Computed values

- aqueous cleavage of the Zn-O bond of Zn(OH)(H2O)2-OZn(OH)(H2O)2 (a cluster model of an oxide of In, Ga, Zn or Sn, such as IGZO or ITO) by HF with H3O⁺, with 3 extra waters treated explicitly, 1 mol L⁻¹ preassembled etchant, metal first coordinates the incoming group: r2SCAN-D4/SMD//B3LYP-D4 (remark: this method missed its lab check; includes the metal's uptake of water; the metal may hold too few waters; forms with a further bridge, which can be much lower, were left out) Gibbs energy of the reactant complex relative to the separated reactants (25 °C) -94.4 kJ/mol, Gibbs energy of the first transition state relative to the separated reactants (Zn-F forms, 25 °C) -86.7 kJ/mol, Gibbs energy of the intermediate relative to the separated reactants (with the bond whole and a new group other than water on the metal, 25 °C) -94.1 kJ/mol, Gibbs energy of the second transition state relative to the separated reactants (Zn-O breaks, 25 °C) -68.8 kJ/mol, Gibbs energy of the product complex relative to the separated reactants (25 °C) -85.7 kJ/mol
- aqueous oxidation of the Si-Si bond of Si(SiH3)(NH2)(OH)-SiH3 (a cluster model of silicon with nitrogen) by HO2⁻, 1 M etchant, +3 explicit H2O, multi-step oxidation: r2SCAN-D4/SMD//B3LYP-D4 (remark: this method missed its lab check) Gibbs energy of the reactant complex relative to the separated reactants (25 °C) -14.2 kJ/mol, Gibbs energy of the first transition state relative to the separated reactants (Si-O forms, 25 °C) 18.2 kJ/mol, Gibbs energy of the intermediate relative to the separated reactants (adduct, 25 °C) -4.2 kJ/mol, Gibbs energy of the second transition state relative to the separated reactants (Si-O forms, Si-Si breaks, O-O breaks and H transfer, 25 °C) -12.0 kJ/mol, Gibbs energy of the product complex relative to the separated reactants (25 °C) -543.6 kJ/mol
- aqueous cleavage of the P-O bond of PO(OH)2-OPO(OH)2 (a cluster model of phosphosilicate glass) by F⁻, 3 additional explicit water molecules, 1 M etchant, associative mechanism: PBE0-D3(BJ)/SMD//B3LYP-D4 (remark: this method missed its lab check) Gibbs energy of the reactant complex relative to the separated reactants (25 °C) -60.6 kJ/mol, Gibbs energy of the first transition state relative to the separated reactants (P-F forms and H transfer, 25 °C) 30.2 kJ/mol, Gibbs energy of the intermediate relative to the separated reactants (adduct, 25 °C) -0.4 kJ/mol, Gibbs energy of the second transition state relative to the separated reactants (P-O breaks and 2 H transfers, 25 °C) 6.0 kJ/mol, Gibbs energy of the product complex relative to the separated reactants (25 °C) -90.0 kJ/mol
- reaction Si(OH)3-OH + H2O (Si–O cleavage, aq), in neat water with 3 additional explicit waters, associative route: r2SCAN-D4/SMD//B3LYP-D4 (remark: this method missed its lab check) Gibbs energy of the reactant complex relative to the separated reactants (25 °C) 5.4 kJ/mol, Gibbs energy of the first intermediate relative to the separated reactants (adduct, 25 °C) 53.6 kJ/mol, Gibbs energy of the second intermediate relative to the separated reactants (adduct, 25 °C) 80.0 kJ/mol, Gibbs energy of the third intermediate relative to the separated reactants (adduct, 25 °C) 54.5 kJ/mol, Gibbs energy of the fourth transition state relative to the separated reactants (Si-O breaks, 25 °C) 56.6 kJ/mol, Gibbs energy of the product complex relative to the separated reactants (25 °C) 4.7 kJ/mol
- aqueous SiH2(OH)-SnH3 + HF reaction (Si–Sn cleavage, SiGeSn cluster model), 3 additional explicit water molecules, 1 M etchant, associative mechanism: ωB97M-V/C-PCM//B3LYP-D4 (remark: this method missed its lab check) Gibbs energy of the reactant complex relative to the separated reactants (25 °C) 25.7 kJ/mol, Gibbs energy of the first intermediate relative to the separated reactants (adduct, 25 °C) 67.8 kJ/mol, Gibbs energy of the second intermediate relative to the separated reactants (adduct, 25 °C) 10.5 kJ/mol, Gibbs energy of the third transition state relative to the separated reactants (Si-Sn breaks and H transfer, 25 °C) 43.5 kJ/mol, Gibbs energy of the third intermediate relative to the separated reactants (with the bond broken and a new group on the center, 25 °C) 26.8 kJ/mol, Gibbs energy of the fourth transition state relative to the separated reactants (H transfer, 25 °C) 26.7 kJ/mol
- the aqueous cleavage of the Al-F bond of AlF2(H2O)3-F by F⁻, 3 further explicit waters, etchant at 1 mol/L, a path on which the metal first binds the new group: r2SCAN-D4/SMD//B3LYP-D4 (remark: this method missed its lab check) Gibbs energy of the reactant complex relative to the separated reactants (25 °C) -19.2 kJ/mol, Gibbs energy of the first transition state relative to the separated reactants (Al-F forms, 25 °C) 9.3 kJ/mol, Gibbs energy of the intermediate relative to the separated reactants (with the bond whole and a new group other than water on the metal, 25 °C) -33.2 kJ/mol, Gibbs energy of the second transition state relative to the separated reactants (Al-F breaks, 25 °C) 8.5 kJ/mol, Gibbs energy of the product complex relative to the separated reactants (25 °C) -17.7 kJ/mol
- cleavage by aqueous HF of the Si–N bond of Si(OH)2-NH in cyclic Si(OH)2NH(SiH2NH), a cluster model for silicon nitride, reactants plus 3 explicit H2O, etchant conc. 1 M, direct non-adduct route: LC-ωPBE-D3(BJ)/SMD//B3LYP-D4 (remark: this method missed its lab check) Gibbs energy of the reactant complex relative to the separated reactants (25 °C) 6.7 kJ/mol, Gibbs energy of the transition state relative to the separated reactants (Si-F forms and Si-N breaks, 25 °C) 24.9 kJ/mol, Gibbs energy of the product complex relative to the separated reactants (25 °C) -102.0 kJ/mol
- the aqueous cleavage of the Mo-O bond of MoO2(OH)-OMoO2OH (a cluster model of MoO3) by HF with H3O⁺, 3 further explicit waters, etchant at 1 mol/L, its parts already together, a path on which the metal first binds the new group: LC-ωPBE-D3(BJ)/SMD//B3LYP-D4 (remark: this method missed its lab check; includes the metal's uptake of water; the metal may hold too few waters; forms with a further bridge, which can be much lower, were left out) Gibbs energy of the reactant complex relative to the separated reactants (25 °C) 36.1 kJ/mol, Gibbs energy of the first intermediate relative to the separated reactants (with the bond whole and a new group other than water on the metal, 25 °C) 2.7 kJ/mol, Gibbs energy of the second transition state relative to the separated reactants (H transfer, 25 °C) 8.4 kJ/mol, Gibbs energy of the second intermediate relative to the separated reactants (with the bond whole and a new group other than water on the metal, 25 °C) 9.1 kJ/mol, Gibbs energy of the product complex relative to the separated reactants (25 °C) 34.1 kJ/mol
- the aqueous oxidation of the Si-Si bond of SiH2(OH)-SiH2F (a cluster model of silicon) by HO2⁻, 3 further explicit waters, etchant at 1 mol/L, multistep oxidation: ωB97M-V/SMD//B3LYP-D4 (remark: this method missed its lab check) Gibbs energy of the reactant complex relative to the separated reactants (25 °C) -18.8 kJ/mol, Gibbs energy of the first transition state relative to the separated reactants (Si-O forms and 2 H transfers, 25 °C) 3.0 kJ/mol, Gibbs energy of the intermediate relative to the separated reactants (with the bond whole, 25 °C) -37.5 kJ/mol, Gibbs energy of the second transition state relative to the separated reactants (Si-O forms, Si-Si breaks, O-O breaks and 3 H transfers, 25 °C) -9.7 kJ/mol, Gibbs energy of the product complex relative to the separated reactants (25 °C) -600.4 kJ/mol
- wet-etch step in which aqueous HF2⁻ cleaves the Si-Si bond of SiH2-SiH2 in the SiH2(SiH2)4 ring representing amorphous silicon, 3 additional explicit water molecules, 1 M etchant, associative mechanism: r2SCAN-D4/SMD//B3LYP-D4 (remark: this method missed its lab check) Gibbs energy of the reactant complex relative to the separated reactants (25 °C) 30.0 kJ/mol, Gibbs energy of the first transition state relative to the separated reactants (Si-F forms and 2 H transfers, 25 °C) 60.1 kJ/mol, Gibbs energy of the first intermediate relative to the separated reactants (adduct, 25 °C) 51.0 kJ/mol, Gibbs energy of the second intermediate relative to the separated reactants (with the bond broken and a new group on the center, 25 °C) 82.9 kJ/mol, Gibbs energy of the product complex relative to the separated reactants (25 °C) -57.3 kJ/mol
- reaction Si(SiH3)2(OH)-SiH3 + F⁻ (Si-Si cleavage, aqueous, Si cluster model), 1 further explicit water, etchant at 1 mol/L, associative path: ωB97M-V/SMD//B3LYP-D4 (remark: this method missed its lab check; with so few waters the separated reactants lie too high, so the etchant seems too reactive) Gibbs energy of the reactant complex relative to the separated reactants (25 °C) -11.2 kJ/mol, Gibbs energy of the first transition state relative to the separated reactants (Si-F forms, 25 °C) 1.3 kJ/mol, Gibbs energy of the first intermediate relative to the separated reactants (adduct, 25 °C) -4.4 kJ/mol, Gibbs energy of the second transition state relative to the separated reactants (Si-Si breaks, 25 °C) 19.1 kJ/mol, Gibbs energy of the second intermediate relative to the separated reactants (with the bond broken and a new group on the center, 25 °C) 11.0 kJ/mol, Gibbs energy of the product complex relative to the separated reactants (25 °C) -85.0 kJ/mol
- the aqueous cleavage of the Si-O bond of Si(OH)3-OSi(OH)3 (a cluster model of SiO2) by HF, 3 further explicit waters, etchant at 1 mol/L, associative path: LC-ωPBE-D3(BJ)/SMD//B3LYP-D4 (remark: this method missed its lab check) Gibbs energy of the reactant complex relative to the separated reactants (25 °C) 18.5 kJ/mol, Gibbs energy of the first transition state relative to the separated reactants (Si-F forms, 25 °C) 59.5 kJ/mol, Gibbs energy of the first intermediate relative to the separated reactants (adduct, 25 °C) 35.5 kJ/mol, Gibbs energy of the second transition state relative to the separated reactants (H transfer, 25 °C) 36.2 kJ/mol, Gibbs energy of the second intermediate relative to the separated reactants (adduct, 25 °C) 34.9 kJ/mol, Gibbs energy of the third transition state relative to the separated reactants (Si-O breaks, 25 °C) 44.0 kJ/mol
- Ge–H bond scission by HF2⁻(aq) in the GeH(GeH3)2-H cluster model of germanium, 1 further explicit water, etchant at 1 mol/L, direct path with no adduct: LC-ωPBE-D3(BJ)/SMD//B3LYP-D4 (remark: this method missed its lab check; with so few waters the separated reactants lie too high, so the etchant seems too reactive) Gibbs energy of the reactant complex relative to the separated reactants (25 °C) 32.6 kJ/mol, Gibbs energy of the transition state relative to the separated reactants (Ge-F forms, Ge-H breaks and H transfer, 25 °C) 142.9 kJ/mol, Gibbs energy of the product complex relative to the separated reactants (25 °C) 35.8 kJ/mol
- aqueous-phase scission of the boron–oxygen bond in B(OH)2-OB(OH)2 (a molecular model for B2O3) by the F⁻ ion, 3 additional explicit water molecules, 1 M etchant, associative mechanism: PBE0-D3(BJ)/SMD//B3LYP-D4 (remark: this method missed its lab check) Gibbs energy of the reactant complex relative to the separated reactants (25 °C) 8.7 kJ/mol, Gibbs energy of the first transition state relative to the separated reactants (B-F forms, 25 °C) 36.1 kJ/mol, Gibbs energy of the intermediate relative to the separated reactants (adduct, 25 °C) 6.8 kJ/mol, Gibbs energy of the second transition state relative to the separated reactants (B-O breaks, 25 °C) 69.2 kJ/mol, Gibbs energy of the product complex relative to the separated reactants (25 °C) 6.0 kJ/mol
- aqueous-phase reaction of H2F3⁻ with SiH2(SiH3)-SiH3 (Si cluster model) that breaks the Si-Si bond, 3 additional explicit water molecules, 1 M etchant, associative mechanism: DLPNO-CCSD(T)/CBS//B3LYP-D4 plus ωB97M-V/SMD solvation (remark: this method missed its lab check) Gibbs energy of the reactant complex relative to the separated reactants (25 °C) 32.9 kJ/mol, Gibbs energy of the first transition state relative to the separated reactants (Si-F forms and 2 H transfers, 25 °C) 86.2 kJ/mol, Gibbs energy of the intermediate relative to the separated reactants (adduct, 25 °C) 78.4 kJ/mol, Gibbs energy of the second transition state relative to the separated reactants (Si-Si breaks and 2 H transfers, 25 °C) 117.5 kJ/mol, Gibbs energy of the product complex relative to the separated reactants (25 °C) -49.1 kJ/mol
- aqueous-phase scission of the tin–oxygen bond in Sn(OH)3-OSn(OH)3 (a molecular model for SnO2) by the F⁻ ion, no further explicit waters, etchant at 1 mol/L, a path on which the metal first binds the new group: PBE0-D3(BJ)/SMD//B3LYP-D4 (remark: this method missed its lab check; includes the metal's uptake of water; the metal may hold too few waters; with so few waters the separated reactants lie too high, so the etchant seems too reactive; forms with a further bridge, which can be much lower, were left out) Gibbs energy of the reactant complex relative to the separated reactants (25 °C) -53.1 kJ/mol, Gibbs energy of the intermediate relative to the separated reactants (with the bond whole and a new group other than water on the metal, 25 °C) -111.3 kJ/mol, Gibbs energy of the second transition state relative to the separated reactants (Sn-O breaks, 25 °C) -10.1 kJ/mol, Gibbs energy of the product complex relative to the separated reactants (25 °C) -19.7 kJ/mol